Relaxed structures from a DFT study of the etch step (*Cl)2(*O)2(*OH)InCl → the surface without it + InCl3(g) (InCl3 leaving; once the site has reacted with 3 HCl) on bare bixbyite In2O3(111)

They can include metastable forms, forms that only their symmetry keeps from distorting, and reference structures, such as a clean host or a free molecule. Many lattices were held, and may come from another functional. Learned potentials proposed many of the starting structures, and made any amorphous part.

A slab (2 Cl, 2 H, 48 In and 72 O atoms), relaxed in r2SCAN+rVV10 with the first 40 atoms held:
124
Lattice="14.3236 0 0 -7.1618 12.4046 0 0 0 22.5" pbc="T T F"
O -0.072 6.263 6
O 1.769 9.211 6
O -1.705 9.331 6
O 3.417 6.011 6.369
O -3.668 6.436 6.37
O 0.243 12.359 6.369
O 10.505 0.03 6.508
O 8.788 2.981 6.468
O 1.933 3.287 6.508
O 5.347 3.3 6.468
O 7.343 6.12 6.468
O 9.039 9.083 6.508
In -0.003 8.268 6.784
In 6.966 1.944 6.857
In 9.152 5.06 6.857
In 5.36 5.396 6.857
In -1.804 5.543 6.966
In 3.259 8.071 6.965
In -1.463 11.191 6.966
In 10.611 2.016 7.104
In 3.6 2.203 7.105
In 1.517 5.307 7.093
In 7.267 8.181 7.105
In -3.327 8.433 7.094
In 1.802 11.065 7.093
In 0.326 2.225 7.333
In -5.4 11.005 7.333
In 5.066 11.575 7.333
O 1.904 0.682 7.372
O 12.775 1.308 7.37
O 6.798 10.41 7.373
O 5.116 0.781 7.595
O 11.085 4.04 7.595
O 5.277 7.579 7.595
O -0.346 4.232 7.854
O 3.665 9.989 7.854
O -3.326 10.585 7.854
O 1.596 7.308 8.069
O -1.633 7.364 8.07
O 0.03 10.133 8.069
O 7.224 2.196 8.959
O 5.448 5.044 8.954
O 8.806 5.152 8.96
O 3.478 2.384 9.241
O 7.486 8.198 9.239
O 10.525 1.817 9.26
O 1.935 4.877 9.374
O -3.939 8.274 9.353
O 1.983 11.646 9.383
O 0.274 1.966 9.499
O -5.605 11.146 9.475
O 5.286 11.68 9.491
In 5.6 7.105 9.749
In 2.055 0.834 9.821
In 5.373 1.275 9.79
In 10.531 3.979 9.759
In 6.856 10.212 9.816
In 12.552 1.32 9.946
In 0.01 4.142 9.975
In 7.149 4.133 9.957
In -3.6 10.326 9.966
In 3.569 10.342 10.006
In 1.756 6.946 10.14
In -2.058 7.433 10.12
In 0.297 10.44 10.129
In 8.716 1.136 10.229
In 3.788 4.277 10.206
In 8.968 6.967 10.206
O -1.629 9.523 10.421
O -0.3 6.287 10.494
O 1.948 9.001 10.547
O -1.923 3.372 10.637
O 5.189 9.014 10.562
O -3.251 12.374 10.591
O 10.854 5.853 10.732
O 3.812 6.438 10.733
O 6.862 0.103 10.788
O 5.513 3.123 11.008
O 8.847 3.238 10.989
O 7.095 6.066 11.001
O 1.636 0.927 11.875
O 7.089 10.56 11.891
O 12.562 0.917 12.087
O 0.378 4.059 12.1
O -3.871 10.1 12.089
O 3.607 10.7 12.158
O 0.272 10.22 12.305
O 9.1 0.783 12.414
O 3.237 4.22 12.377
O 9.209 7.484 12.361
In -0.309 6.096 12.643
O 1.548 7.004 12.639
O -1.938 7.584 12.557
In -1.796 9.662 12.58
In -1.445 3.015 12.824
In 2.071 9.191 12.784
In 5.369 9.47 12.76
In 10.725 6.046 12.867
In 3.687 6.244 12.871
In -3.801 12.24 12.873
In 1.819 2.739 13.013
In 8.624 9.487 12.998
In 0.004 12.357 12.982
In 0.049 0.03 13.106
In 8.77 2.931 13.069
In 5.156 3.188 13.117
In 7.338 6.323 13.111
In 10.923 0.095 13.286
O 6.919 2.084 13.536
O 10.839 2.689 13.548
O -1.886 5.016 13.485
O 8.939 4.993 13.529
O 5.528 5.271 13.508
O 3.842 8.21 13.458
O -1.872 11.553 13.475
O 3.649 1.824 13.63
O 6.939 8.312 13.615
O 0.069 2.008 13.957
O -5.464 11.36 13.955
O 5.565 11.271 14.073
H 10.923 2.572 14.515
Cl 1.633 10.783 14.789
H 5.511 11.26 15.039
Cl 10.958 0.763 15.671

A slab (2 Cl, 2 H, 48 In and 72 O atoms), relaxed in r2SCAN+rVV10 with the first 40 atoms held:
124
Lattice="14.3236 0 0 -7.1618 12.4046 0 0 0 22.5" pbc="T T F"
O -0.072 6.263 6
O 1.769 9.211 6
O -1.705 9.331 6
O 3.417 6.011 6.369
O -3.668 6.436 6.37
O 0.243 12.359 6.369
O 10.505 0.03 6.508
O 8.788 2.981 6.468
O 1.933 3.287 6.508
O 5.347 3.3 6.468
O 7.343 6.12 6.468
O 9.039 9.083 6.508
In -0.003 8.268 6.784
In 6.966 1.944 6.857
In 9.152 5.06 6.857
In 5.36 5.396 6.857
In -1.804 5.543 6.966
In 3.259 8.071 6.965
In -1.463 11.191 6.966
In 10.611 2.016 7.104
In 3.6 2.203 7.105
In 1.517 5.307 7.093
In 7.267 8.181 7.105
In -3.327 8.433 7.094
In 1.802 11.065 7.093
In 0.326 2.225 7.333
In -5.4 11.005 7.333
In 5.066 11.575 7.333
O 1.904 0.682 7.372
O 12.775 1.308 7.37
O 6.798 10.41 7.373
O 5.116 0.781 7.595
O 11.085 4.04 7.595
O 5.277 7.579 7.595
O -0.346 4.232 7.854
O 3.665 9.989 7.854
O -3.326 10.585 7.854
O 1.596 7.308 8.069
O -1.633 7.364 8.07
O 0.03 10.133 8.069
O 7.214 2.198 8.956
O 5.453 5.049 8.954
O 8.802 5.158 8.956
O 3.475 2.389 9.242
O 7.486 8.195 9.234
O 10.525 1.807 9.261
O -3.943 8.27 9.35
O 1.931 4.882 9.397
O 1.975 11.649 9.369
O 0.295 1.978 9.491
O -5.607 11.154 9.475
O 5.291 11.687 9.488
In 2.053 0.836 9.814
In 5.366 1.276 9.788
In 10.508 3.969 9.763
In 5.601 7.115 9.75
In 6.849 10.201 9.788
In 12.569 1.334 9.909
In 0.014 4.144 9.979
In 7.151 4.131 9.965
In -3.604 10.321 9.967
In 3.566 10.369 10.021
In 1.757 6.962 10.149
In -2.06 7.421 10.122
In 0.29 10.443 10.126
In 8.699 1.132 10.235
In 3.803 4.292 10.192
In 8.967 6.963 10.203
O -1.638 9.512 10.415
O -0.295 6.268 10.52
O -1.916 3.394 10.576
O 1.958 9.014 10.561
O 5.18 9.026 10.561
O -3.279 12.383 10.609
O 10.854 5.848 10.736
O 3.815 6.453 10.727
O 6.824 0.085 10.769
O 5.502 3.126 11.007
O 8.828 3.236 10.984
O 7.091 6.071 11.003
O 1.616 0.974 11.893
O 7.133 10.501 11.851
O 12.752 0.942 12.039
O -3.864 10.097 12.091
O 0.319 3.97 12.164
O 3.633 10.765 12.177
O 0.259 10.208 12.288
O 9.049 0.7 12.362
O 3.252 4.259 12.355
O 9.213 7.485 12.353
O 1.55 7.001 12.644
O -1.938 7.581 12.559
In -1.792 9.658 12.577
In -0.308 6.101 12.667
In -1.597 3.05 12.772
In 2.078 9.251 12.8
In 5.369 9.487 12.765
In 1.882 2.779 12.946
In 10.72 6.052 12.872
In 3.695 6.279 12.865
In -3.78 12.246 12.867
In 8.64 9.463 13.002
In -7.087 12.348 13.003
In 0.003 12.353 12.988
In 8.869 2.899 13.091
In 5.207 3.205 13.118
In 7.349 6.315 13.113
In 10.961 0.25 13.26
O 10.855 2.451 13.331
O 6.959 2.107 13.528
O -1.89 5.033 13.512
O 8.956 4.993 13.525
O 5.523 5.29 13.513
O 3.831 8.241 13.46
O -1.873 11.555 13.479
O 3.658 1.85 13.622
O 6.94 8.307 13.612
O -5.446 11.371 13.933
O 5.653 11.268 14.024
O 0.107 1.996 14.083
Cl 1.512 10.773 14.816
H 0.009 1.962 15.043
H 5.472 11.356 14.974
Cl 11.137 0.577 15.702

A slab (2 Cl, 2 H, 48 In and 72 O atoms), relaxed in r2SCAN+rVV10 with the first 40 atoms held:
124
Lattice="14.3236 0 0 -7.1618 12.4046 0 0 0 22.5" pbc="T T F"
O -0.072 6.263 6
O 1.769 9.211 6
O -1.705 9.331 6
O 3.417 6.011 6.369
O -3.668 6.436 6.37
O 0.243 12.359 6.369
O 10.505 0.03 6.508
O 8.788 2.981 6.468
O 1.933 3.287 6.508
O 5.347 3.3 6.468
O 7.343 6.12 6.468
O 9.039 9.083 6.508
In -0.003 8.268 6.784
In 6.966 1.944 6.857
In 9.152 5.06 6.857
In 5.36 5.396 6.857
In -1.804 5.543 6.966
In 3.259 8.071 6.965
In -1.463 11.191 6.966
In 10.611 2.016 7.104
In 3.6 2.203 7.105
In 1.517 5.307 7.093
In 7.267 8.181 7.105
In -3.327 8.433 7.094
In 1.802 11.065 7.093
In 0.326 2.225 7.333
In -5.4 11.005 7.333
In 5.066 11.575 7.333
O 1.904 0.682 7.372
O 12.775 1.308 7.37
O 6.798 10.41 7.373
O 5.116 0.781 7.595
O 11.085 4.04 7.595
O 5.277 7.579 7.595
O -0.346 4.232 7.854
O 3.665 9.989 7.854
O -3.326 10.585 7.854
O 1.596 7.308 8.069
O -1.633 7.364 8.07
O 0.03 10.133 8.069
O 7.229 2.197 8.965
O 5.468 5.049 8.958
O 8.809 5.134 8.975
O 10.516 1.807 9.241
O 3.463 2.385 9.233
O 7.485 8.205 9.25
O 1.932 4.887 9.379
O -3.937 8.275 9.365
O 1.972 11.647 9.387
O 0.329 1.999 9.467
O -5.612 11.139 9.484
O 5.284 11.686 9.46
In 12.594 1.379 9.736
In 2.057 0.827 9.829
In 5.349 1.289 9.76
In 10.516 3.958 9.794
In 5.606 7.11 9.754
In 6.845 10.226 9.834
In 7.166 4.112 10.009
In 0.013 4.158 9.983
In -3.593 10.323 9.974
In 3.57 10.38 10.021
In 1.756 6.954 10.141
In -2.06 7.423 10.118
In 0.294 10.438 10.149
In 8.705 1.13 10.248
In 3.793 4.286 10.187
In 8.965 6.958 10.207
O -0.297 6.298 10.512
O -1.614 9.506 10.459
O -1.904 3.378 10.59
O 1.933 9.019 10.563
O 5.179 9.032 10.564
O -3.261 12.366 10.595
O 6.788 0.059 10.712
O 10.857 5.858 10.737
O 3.809 6.449 10.722
O 5.483 3.125 10.984
O 7.1 6.062 11.015
O 8.863 3.19 11.051
O 12.923 0.849 11.77
O 1.643 0.911 11.889
O 7.073 10.55 11.941
H 12.026 1.038 12.146
O 0.366 4.059 12.124
O -3.882 10.08 12.099
O 3.617 10.738 12.19
O 8.925 0.608 12.375
O 3.233 4.224 12.368
O 9.195 7.455 12.386
O 0.28 10.251 12.43
O 1.547 6.996 12.65
O -1.939 7.568 12.602
In -1.793 9.644 12.61
In -0.317 6.089 12.661
In 2.08 9.17 12.774
In 5.353 9.5 12.764
In 6.963 0.064 12.882
In -1.446 3.028 12.866
In 10.719 6.035 12.873
In 3.701 6.239 12.861
In -3.836 12.23 12.876
In 1.819 2.735 13.013
In 8.617 9.453 13.015
In 0.074 0.013 13.142
O 11.055 2.023 13.079
In 5.152 3.206 13.103
In 7.366 6.273 13.129
In 8.97 2.772 13.199
O 6.902 2.139 13.423
O 3.863 8.199 13.424
O 9.003 4.907 13.514
O -1.914 4.992 13.508
O 5.531 5.28 13.512
O -1.935 11.534 13.511
O 3.645 1.821 13.623
O 6.921 8.298 13.615
In 3.347 12.362 13.629
O 0.069 1.99 13.969
O -5.479 11.324 13.992
O 5.388 11.533 14.147
Cl 2.153 10.505 14.994
H 5.51 11.414 15.099
Cl 9.374 1.454 15.448

A slab (3 Cl, 3 H, 48 In and 72 O atoms), relaxed in r2SCAN+rVV10 with the first 40 atoms held:
126
Lattice="14.3236 0 0 -7.1618 12.4046 0 0 0 22.5" pbc="T T F"
O -0.072 6.263 6
O 1.769 9.211 6
O -1.705 9.331 6
O 3.417 6.011 6.369
O -3.668 6.436 6.37
O 0.243 12.359 6.369
O 10.505 0.03 6.508
O 8.788 2.981 6.468
O 1.933 3.287 6.508
O 5.347 3.3 6.468
O 7.343 6.12 6.468
O 9.039 9.083 6.508
In -0.003 8.268 6.784
In 6.966 1.944 6.857
In 9.152 5.06 6.857
In 5.36 5.396 6.857
In -1.804 5.543 6.966
In 3.259 8.071 6.965
In -1.463 11.191 6.966
In 10.611 2.016 7.104
In 3.6 2.203 7.105
In 1.517 5.307 7.093
In 7.267 8.181 7.105
In -3.327 8.433 7.094
In 1.802 11.065 7.093
In 0.326 2.225 7.333
In -5.4 11.005 7.333
In 5.066 11.575 7.333
O 1.904 0.682 7.372
O 12.775 1.308 7.37
O 6.798 10.41 7.373
O 5.116 0.781 7.595
O 11.085 4.04 7.595
O 5.277 7.579 7.595
O -0.346 4.232 7.854
O 3.665 9.989 7.854
O -3.326 10.585 7.854
O 1.596 7.308 8.069
O -1.633 7.364 8.07
O 0.03 10.133 8.069
O 5.475 5.045 8.937
O 7.25 2.172 8.97
O 8.807 5.143 8.965
O 10.524 1.815 9.246
O 3.454 2.367 9.223
O 7.489 8.197 9.24
O 1.912 4.87 9.351
O -3.926 8.278 9.362
O 1.988 11.651 9.404
O 0.293 1.983 9.485
O -5.602 11.138 9.47
O 5.28 11.684 9.481
In 5.602 7.109 9.746
In 2.057 0.819 9.817
In 5.383 1.269 9.783
In 12.575 1.356 9.792
In 10.522 3.974 9.769
In 6.856 10.214 9.811
In -0.001 4.146 9.981
In 7.157 4.111 9.974
In -3.583 10.327 9.973
In 3.564 10.358 10.028
In 3.783 4.274 10.13
In 1.744 6.941 10.127
In -2.053 7.444 10.127
In 8.971 6.961 10.202
In 0.307 10.468 10.17
In 8.743 1.124 10.297
O -0.308 6.28 10.49
O 5.177 9.037 10.546
O -1.587 9.535 10.46
O 1.924 9.012 10.555
O -3.249 12.373 10.585
O 12.392 3.335 10.664
O 10.87 5.848 10.728
O 3.796 6.426 10.661
O 6.861 0.096 10.817
O 5.468 3.132 10.94
O 8.877 3.219 11.015
O 7.091 6.059 10.998
H 11.968 0.091 11.947
O 12.647 0.793 11.909
O 1.601 0.878 11.865
O 7.108 10.532 11.887
O 0.336 4.046 12.108
O -3.865 10.081 12.084
O 3.613 10.769 12.226
O 3.193 4.192 12.298
O 9.211 7.469 12.341
O 9.126 0.743 12.476
O 0.342 10.271 12.481
In -0.325 6.09 12.642
O 1.55 6.954 12.603
O -1.927 7.596 12.555
In -1.762 9.678 12.612
In -1.512 3.017 12.845
In 3.69 6.182 12.8
In 2.094 9.096 12.758
In 5.394 9.471 12.763
In 10.715 6.051 12.868
In -3.837 12.226 12.868
In 7.063 0.077 13.038
In 1.771 2.71 12.967
In 8.641 9.455 12.996
In 8.814 2.901 13.119
In 5.082 3.212 13.053
In 7.326 6.299 13.112
In -7.12 12.372 13.146
O 6.865 2.228 13.306
O 3.916 8.129 13.266
O -1.904 5.026 13.489
O 8.946 4.987 13.524
O 5.503 5.263 13.481
O -1.933 11.563 13.466
O 3.593 1.828 13.607
O 10.863 2.645 13.642
O 6.963 8.294 13.626
O -0.007 1.965 13.889
In 3.171 12.082 13.933
O -5.468 11.323 13.976
O 5.543 11.239 14.082
H 10.992 2.421 14.586
H 5.645 11.164 15.041
Cl 2.426 9.926 15.133
Cl 8.079 0.343 15.318
Cl 11.366 0.765 15.865

A slab (3 Cl, 3 H, 48 In and 72 O atoms), relaxed in r2SCAN+rVV10 with the first 40 atoms held:
126
Lattice="14.3236 0 0 -7.1618 12.4046 0 0 0 22.5" pbc="T T F"
O -0.072 6.263 6
O 1.769 9.211 6
O -1.705 9.331 6
O 3.417 6.011 6.369
O -3.668 6.436 6.37
O 0.243 12.359 6.369
O 10.505 0.03 6.508
O 8.788 2.981 6.468
O 1.933 3.287 6.508
O 5.347 3.3 6.468
O 7.343 6.12 6.468
O 9.039 9.083 6.508
In -0.003 8.268 6.784
In 6.966 1.944 6.857
In 9.152 5.06 6.857
In 5.36 5.396 6.857
In -1.804 5.543 6.966
In 3.259 8.071 6.965
In -1.463 11.191 6.966
In 10.611 2.016 7.104
In 3.6 2.203 7.105
In 1.517 5.307 7.093
In 7.267 8.181 7.105
In -3.327 8.433 7.094
In 1.802 11.065 7.093
In 0.326 2.225 7.333
In -5.4 11.005 7.333
In 5.066 11.575 7.333
O 1.904 0.682 7.372
O 12.775 1.308 7.37
O 6.798 10.41 7.373
O 5.116 0.781 7.595
O 11.085 4.04 7.595
O 5.277 7.579 7.595
O -0.346 4.232 7.854
O 3.665 9.989 7.854
O -3.326 10.585 7.854
O 1.596 7.308 8.069
O -1.633 7.364 8.07
O 0.03 10.133 8.069
O 7.226 2.211 8.967
O 5.468 5.053 8.962
O 8.809 5.122 8.982
O 10.516 1.818 9.238
O 3.462 2.388 9.234
O 7.496 8.201 9.241
O 1.924 4.884 9.38
O -3.926 8.281 9.365
O 1.968 11.655 9.355
O 0.306 1.987 9.481
O -5.604 11.141 9.481
O 5.294 11.688 9.461
In 2.056 0.828 9.828
In 5.354 1.29 9.771
In 12.58 1.36 9.776
In 10.516 3.965 9.796
In 5.608 7.113 9.757
In 6.853 10.22 9.833
In 0.002 4.146 9.988
In 7.169 4.119 10.027
In -3.585 10.328 9.975
In 3.57 10.355 9.991
In 1.741 6.95 10.146
In -2.054 7.429 10.12
In 0.296 10.446 10.134
In 8.702 1.144 10.202
In 3.786 4.297 10.19
In 8.971 6.965 10.205
O -0.311 6.281 10.507
O 1.9 9.017 10.534
O -1.599 9.514 10.471
O -1.927 3.343 10.635
O 5.198 9.028 10.566
O -3.253 12.373 10.592
O 6.817 0.066 10.731
O 10.856 5.862 10.734
O 3.804 6.462 10.726
O 5.479 3.134 10.976
O 7.105 6.066 11.012
O 8.885 3.171 11.093
O 12.78 0.818 11.863
O 1.648 0.921 11.886
O 7.08 10.588 11.922
H 11.998 0.276 12.077
O 0.344 4.039 12.114
O -3.87 10.092 12.094
O 3.581 10.788 12.082
O 9.078 0.531 12.303
H 2.558 12.167 12.316
O 3.231 4.243 12.37
O 9.194 7.493 12.366
O 0.305 10.254 12.467
O 1.545 7.013 12.628
O -1.929 7.573 12.603
In -1.791 9.646 12.619
In -0.311 6.067 12.658
In 2.126 9.245 12.732
In 5.315 9.611 12.782
In 7.054 0.014 12.902
In -1.514 2.971 12.863
In 10.72 6.069 12.873
In 3.689 6.276 12.865
In -3.811 12.242 12.872
In 1.816 2.75 13.003
In 8.61 9.479 12.999
In 5.169 3.207 13.087
In 7.345 6.334 13.121
In 0.092 0.018 13.159
O 6.956 2.096 13.29
In 8.964 2.869 13.267
O -1.928 4.98 13.463
O 8.979 4.99 13.513
O 5.527 5.289 13.5
O 3.837 8.259 13.451
O -1.904 11.543 13.494
O 3.661 1.837 13.608
O 10.988 2.185 13.56
O 6.89 8.346 13.584
O 0.054 1.993 13.937
O -5.446 11.335 13.985
O 5.467 11.491 14.165
In 10.888 0.609 14.921
Cl 2.163 11.032 14.93
H 5.735 11.299 15.081
Cl 8.907 2.002 15.728
Cl 12.221 0.539 16.862

A slab (3 Cl, 3 H, 48 In and 72 O atoms), relaxed in r2SCAN+rVV10 with the first 40 atoms held:
126
Lattice="14.3236 0 0 -7.1618 12.4046 0 0 0 25" pbc="T T F"
O -0.072 6.263 6
O 1.769 9.211 6
O -1.705 9.331 6
O 3.417 6.011 6.369
O -3.668 6.436 6.37
O 0.243 12.359 6.369
O 10.505 0.03 6.508
O 8.788 2.981 6.468
O 1.933 3.287 6.508
O 5.347 3.3 6.468
O 7.343 6.12 6.468
O 9.039 9.083 6.508
In -0.003 8.268 6.784
In 6.966 1.944 6.857
In 9.152 5.06 6.857
In 5.36 5.396 6.857
In -1.804 5.543 6.966
In 3.259 8.071 6.965
In -1.463 11.191 6.966
In 10.611 2.016 7.104
In 3.6 2.203 7.105
In 1.517 5.307 7.093
In 7.267 8.181 7.105
In -3.327 8.433 7.094
In 1.802 11.065 7.093
In 0.326 2.225 7.333
In -5.4 11.005 7.333
In 5.066 11.575 7.333
O 1.904 0.682 7.372
O 12.775 1.308 7.37
O 6.798 10.41 7.373
O 5.116 0.781 7.595
O 11.085 4.04 7.595
O 5.277 7.579 7.595
O -0.346 4.232 7.854
O 3.665 9.989 7.854
O -3.326 10.585 7.854
O 1.596 7.308 8.069
O -1.633 7.364 8.07
O 0.03 10.133 8.069
O 5.476 5.045 8.938
O 7.25 2.173 8.97
O 8.807 5.143 8.965
O 10.523 1.815 9.245
O 3.455 2.367 9.223
O 7.489 8.197 9.24
O 1.913 4.87 9.351
O -3.926 8.278 9.361
O 1.988 11.65 9.405
O 0.294 1.983 9.484
O -5.602 11.138 9.47
O 5.281 11.685 9.48
In 5.602 7.109 9.745
In 2.057 0.819 9.814
In 5.383 1.27 9.782
In 12.575 1.357 9.788
In 10.522 3.975 9.767
In 6.856 10.213 9.809
In 0 4.147 9.979
In 7.157 4.111 9.976
In -3.583 10.326 9.971
In 3.564 10.358 10.029
In 3.783 4.274 10.132
In 1.744 6.94 10.126
In -2.054 7.443 10.126
In 8.97 6.962 10.204
In 0.307 10.468 10.169
In 8.743 1.125 10.297
O -0.308 6.281 10.491
O 5.177 9.037 10.545
O -1.587 9.533 10.46
O 1.925 9.011 10.555
O -3.248 12.373 10.584
O 12.392 3.336 10.66
O 10.869 5.849 10.729
O 3.796 6.426 10.661
O 6.861 0.096 10.815
O 5.469 3.132 10.94
O 8.878 3.22 11.014
O 7.091 6.059 10.999
H 11.968 0.095 11.948
O 12.649 0.795 11.906
O 1.601 0.878 11.863
O 7.107 10.532 11.885
O 0.337 4.045 12.105
O -3.865 10.08 12.082
O 3.612 10.771 12.227
O 3.193 4.192 12.298
O 9.211 7.469 12.342
O 9.123 0.743 12.476
O 0.342 10.27 12.478
In -0.324 6.089 12.642
O 1.55 6.953 12.605
O -1.927 7.596 12.561
In -1.761 9.677 12.613
In -1.511 3.015 12.841
In 3.689 6.183 12.8
In 2.095 9.096 12.755
In 5.395 9.473 12.763
In 10.714 6.051 12.869
In -3.837 12.225 12.863
In 7.059 0.079 13.033
In 1.772 2.709 12.964
In 8.641 9.455 12.995
In 8.815 2.903 13.117
In 5.083 3.213 13.054
In 7.325 6.3 13.114
In -7.119 12.372 13.145
O 6.866 2.23 13.304
O 3.917 8.13 13.265
O -1.905 5.023 13.486
O 8.946 4.987 13.528
O 5.503 5.264 13.48
O -1.934 11.563 13.464
O 3.595 1.826 13.601
O 10.863 2.64 13.638
O 6.962 8.295 13.629
O -0.007 1.965 13.888
In 3.165 12.081 13.934
O -5.468 11.323 13.973
O 5.543 11.242 14.081
H 10.992 2.425 14.584
H 5.647 11.167 15.04
Cl 2.424 9.925 15.133
Cl 8.064 0.336 15.316
Cl 11.352 0.764 15.87

A slab (3 Cl, 3 H, 48 In and 72 O atoms), relaxed in r2SCAN+rVV10 with the first 40 atoms held:
126
Lattice="14.3236 0 0 -7.1618 12.4046 0 0 0 25" pbc="T T F"
O -0.072 6.263 6
O 1.769 9.211 6
O -1.705 9.331 6
O 3.417 6.011 6.369
O -3.668 6.436 6.37
O 0.243 12.359 6.369
O 10.505 0.03 6.508
O 8.788 2.981 6.468
O 1.933 3.287 6.508
O 5.347 3.3 6.468
O 7.343 6.12 6.468
O 9.039 9.083 6.508
In -0.003 8.268 6.784
In 6.966 1.944 6.857
In 9.152 5.06 6.857
In 5.36 5.396 6.857
In -1.804 5.543 6.966
In 3.259 8.071 6.965
In -1.463 11.191 6.966
In 10.611 2.016 7.104
In 3.6 2.203 7.105
In 1.517 5.307 7.093
In 7.267 8.181 7.105
In -3.327 8.433 7.094
In 1.802 11.065 7.093
In 0.326 2.225 7.333
In -5.4 11.005 7.333
In 5.066 11.575 7.333
O 1.904 0.682 7.372
O 12.775 1.308 7.37
O 6.798 10.41 7.373
O 5.116 0.781 7.595
O 11.085 4.04 7.595
O 5.277 7.579 7.595
O -0.346 4.232 7.854
O 3.665 9.989 7.854
O -3.326 10.585 7.854
O 1.596 7.308 8.069
O -1.633 7.364 8.07
O 0.03 10.133 8.069
O 5.462 5.044 8.945
O 7.244 2.191 8.972
O 8.806 5.123 8.976
O 3.449 2.38 9.225
O 7.491 8.189 9.23
O 10.518 1.824 9.255
O -3.936 8.276 9.344
O 1.918 4.88 9.366
O 1.996 11.66 9.403
O 0.283 1.985 9.492
O -5.602 11.141 9.468
O 5.296 11.681 9.485
In 5.602 7.092 9.743
In 2.058 0.823 9.814
In 5.374 1.287 9.78
In 12.563 1.358 9.805
In 10.497 3.958 9.806
In 6.865 10.193 9.801
In 7.158 4.107 10.008
In 0 4.155 9.981
In -3.588 10.329 9.964
In 3.563 10.332 10.003
In 1.748 6.95 10.138
In -2.061 7.438 10.113
In 0.301 10.449 10.136
In 3.781 4.286 10.168
In 8.97 6.958 10.193
In 8.727 1.137 10.311
O -1.613 9.521 10.431
O -0.308 6.286 10.497
O 5.186 9.01 10.544
O 1.936 9.01 10.555
O -3.247 12.382 10.59
O 12.399 3.31 10.696
O 10.883 5.843 10.715
O 3.797 6.443 10.712
O 6.849 0.076 10.751
O 5.457 3.141 10.959
O 7.091 6.064 10.991
O 8.855 3.193 11.089
H 5.109 12.111 11.617
O 12.511 0.602 11.924
O 1.601 0.883 11.859
O 7.097 10.533 11.874
O 0.357 4.087 12.114
O -3.865 10.11 12.077
O 3.662 10.735 12.155
O 3.193 4.214 12.34
O 9.221 7.523 12.298
O 0.283 10.242 12.361
O 9.063 0.715 12.511
O 1.543 7.015 12.627
O -1.94 7.596 12.559
In -1.795 9.666 12.589
In -0.318 6.13 12.653
In 2.091 9.198 12.777
In 5.385 9.427 12.76
In -1.475 3.101 12.856
In 10.714 6.09 12.852
In 3.671 6.231 12.851
In -3.812 12.232 12.873
In -0.086 12.395 12.934
In 1.777 2.716 12.959
In 8.634 9.464 12.983
In 5.082 3.192 13.082
In 7.333 6.294 13.105
In -7.094 12.365 13.142
O 6.781 2.054 13.272
In 8.745 2.897 13.282
O 8.974 5.032 13.41
O 3.844 8.192 13.43
O 10.963 2.423 13.539
O -1.906 5.06 13.509
O 5.499 5.266 13.466
O -1.902 11.535 13.504
O 3.571 1.82 13.623
O 6.954 8.28 13.607
In 3.592 12.396 13.587
O -0.026 1.957 13.84
O -5.45 11.321 13.969
O 5.601 11.2 14.058
H 10.978 2.511 14.515
Cl 1.9 10.692 14.855
H 5.563 11.225 15.028
Cl 8.702 2.721 15.693
Cl 11.396 0.591 15.865
